Calculated properties

* CuAu-ordered GaSb<sub>0.5</sub>As<sub>0.5</sub> (P-4m2, #115): DFT (r2SCAN) slope of the CB edge energy vs. temperature at T = 300 K in a fixed cell -0.07 meV/K, conduction band edge shift due to zero-point motion in a fixed cell -8 meV, phonon-induced CBM shift at T = 300 K in a fixed cell -24 meV
* ilmenite-type ZnGeO<sub>3</sub>: DFT (r2SCAN) slope of the CB edge energy vs. temperature at T = 300 K in a fixed cell -0.23 meV/K, conduction band edge shift due to zero-point motion in a fixed cell -146 meV, phonon-induced CBM shift at T = 300 K in a fixed cell -179 meV
* Ruddlesden-Popper Sr<sub>2</sub>TiO<sub>4</sub> (I4/mmm, #139): DFT (r2SCAN) slope of the CB edge energy vs. temperature at T = 300 K in a fixed cell 0.05 meV/K, conduction band edge shift due to zero-point motion in a fixed cell -159 meV, phonon-induced CBM shift at T = 300 K in a fixed cell -144 meV
* olivine Mg<sub>2</sub>SiO<sub>4</sub>: DFT (r2SCAN) temperature derivative of the valence band maximum energy at 300 K without thermal expansion 0.36 meV/K, VBM ZPR (fixed lattice) 392 meV, fixed-lattice ΔE<sub>VBM</sub>(300 K) 439 meV
* FeSi<sub>2</sub> (Cmce, #64): DFT (r2SCAN) temperature derivative of the valence band maximum energy at 300 K without thermal expansion 0.12 meV/K, VBM ZPR (fixed lattice) 40 meV, fixed-lattice ΔE<sub>VBM</sub>(300 K) 59 meV
* Cu<sub>2</sub>ZnSiSeS<sub>3</sub> (Cm, #8): DFT (r2SCAN) temperature derivative of the valence band maximum energy at 300 K without thermal expansion 0.04 meV/K, VBM ZPR (fixed lattice) 28 meV, fixed-lattice ΔE<sub>VBM</sub>(300 K) 33 meV
* Tl<sub>2</sub>SiSe<sub>3</sub> (P-1, #2): DFT (r2SCAN) slope of the CB edge energy vs. temperature at T = 300 K in a fixed cell -0.32 meV/K, conduction band edge shift due to zero-point motion in a fixed cell -47 meV, phonon-induced CBM shift at T = 300 K in a fixed cell -123 meV
* K3SbS4 (Cmc21): DFT (r2SCAN) slope of the CB edge energy vs. temperature at T = 300 K in a fixed cell -0.92 meV/K, conduction band edge shift due to zero-point motion in a fixed cell -196 meV, phonon-induced CBM shift at T = 300 K in a fixed cell -372 meV
* ordered Hf<sub>0.75</sub>Zr<sub>0.25</sub>O<sub>2</sub> (P-1, #2): DFT (r2SCAN) slope of the CB edge energy vs. temperature at T = 300 K in a fixed cell -0.14 meV/K, conduction band edge shift due to zero-point motion in a fixed cell -219 meV, phonon-induced CBM shift at T = 300 K in a fixed cell -234 meV
* ordered Mg<sub>0.2</sub>Cd<sub>0.8</sub>O (I-4, #82): DFT (r2SCAN) temperature derivative of the valence band maximum energy at 300 K without thermal expansion 0.28 meV/K, VBM ZPR (fixed lattice) 119 meV, fixed-lattice ΔE<sub>VBM</sub>(300 K) 174 meV
* Sr2ZrO4 (Pbam): DFT (r2SCAN) slope of the CB edge energy vs. temperature at T = 300 K in a fixed cell -0.27 meV/K, conduction band edge shift due to zero-point motion in a fixed cell -203 meV, phonon-induced CBM shift at T = 300 K in a fixed cell -240 meV
* rhombohedral MoS<sub>2</sub>: DFT (r2SCAN) slope of the CB edge energy vs. temperature at T = 300 K in a fixed cell -0.19 meV/K, conduction band edge shift due to zero-point motion in a fixed cell -43 meV, phonon-induced CBM shift at T = 300 K in a fixed cell -76 meV
* orthorhombic CaSnO<sub>3</sub>: DFT (r2SCAN) temperature derivative of the valence band maximum energy at 300 K without thermal expansion 0.46 meV/K, VBM ZPR (fixed lattice) 316 meV, fixed-lattice ΔE<sub>VBM</sub>(300 K) 389 meV
* Li<sub>4</sub>Ta<sub>3</sub>NbO<sub>12</sub> (R3, #146): DFT (r2SCAN) slope of the CB edge energy vs. temperature at T = 300 K in a fixed cell -0.44 meV/K, conduction band edge shift due to zero-point motion in a fixed cell -330 meV, phonon-induced CBM shift at T = 300 K in a fixed cell -406 meV
* rock-salt ScN (Fm-3m, #225): DFT (r2SCAN) slope of the CB edge energy vs. temperature at T = 300 K in a fixed cell 0.11 meV/K, conduction band edge shift due to zero-point motion in a fixed cell -3 meV, phonon-induced CBM shift at T = 300 K in a fixed cell 13 meV
* CaWO4 (I41/a): DFT (r2SCAN) temperature derivative of the valence band maximum energy at 300 K without thermal expansion 0.49 meV/K, VBM ZPR (fixed lattice) 306 meV, fixed-lattice ΔE<sub>VBM</sub>(300 K) 386 meV